Computed values

When the reaction CH3OH* → CH3O* + H* on Mo(110) precovered with 2.3 (Cp) per nm² (1.75 nm² cell) is calculated with harmonic transition-state theory on rev-vdW-DF2 (remark: this method missed its lab check on clean surfaces' barriers; the barrier may be too high, as the path starts above the reactants' lowest state; any barrier to entering the layer is left out), the log10 of the reactive sticking coefficient at 300 °C, neglecting site blocking by the layer is -0.2.